Computed values

r2SCAN+rVV10 gives a surface Ti atom (bonded to 8 Si, and to S of the adsorbate; level with the adsorbate-free surface's top heavy atom) beside reacted SO2 (split into 2 × O (on Si and Ti) and S (on Si and Ti)) on pristine C54 TiSi2(001) (coverage 0.64 per nm²) (remark: the thin slab distorts; the surface is metastable, as it has a lower form; other products may be lower) a shortest bond length Ti-Si of 2.57 Å, a longest bond length Ti-Si of 3.11 Å and a bond length Ti-S (to the adsorbate) of 2.29 Å.